We ran r²SCAN+rVV10 on orthorhombic SnBrF in Pnma, No. 62 and found that its mass per unit volume is 4.97 g/cm^3 and its cohesive energy is 3.60 eV atom⁻¹.
We ran DFT (LDA) on RbNaTa2O6 in R3m and found that its mass per unit volume is 7.60 g/cm^3.
When tetragonal Au4Si in I-42m, No. 121 is calculated with DFT-r2SCAN, the mass per unit volume is 15.03 g/cm^3, the decomposition energy (negative if stable) is -15 meV atom⁻¹, the cohesive energy is 3.69 eV atom⁻¹ and the DOS at EF is 0.10 per eV per atom.
When Li2Pd2H in P4/mmm is calculated with DFT-r2SCAN, the mass per unit volume is 6.58 g/cm^3, the decomposition energy (negative if stable) is 33 meV atom⁻¹, the cohesive energy is 3.13 eV atom⁻¹ and the DOS at EF is 0.266 per eV per atom.
When chalcostibite CuSbS2 in Pnma is calculated with DFT-r2SCAN, the mass per unit volume is 4.93 g/cm^3 and the cohesive energy is 3.41 eV atom⁻¹. When CuSbS2 (Pnma) is measured, the density is 4.98 g/cm³ (orthorhombic).
We ran DFT-r2SCAN on TlScBr2F2 in P4/mmm and found that its mass per unit volume is 5.00 g/cm^3.
We ran DFT-r2SCAN on trigonal Rb2W3O9(TeO3) in P31c, No. 159 and found that its mass per unit volume is 6.11 g/cm^3, its decomposition energy (negative if stable) is -12 meV atom⁻¹ and its cohesive energy is 5.60 eV atom⁻¹.
We ran DFT-r2SCAN on Y2Au2Cd in P4/mbm and found that its mass per unit volume is 9.73 g/cm^3, its decomposition energy (negative if stable) is 2 meV atom⁻¹, its cohesive energy is 4.05 eV atom⁻¹ and its DOS at EF is 0.79 per eV per atom.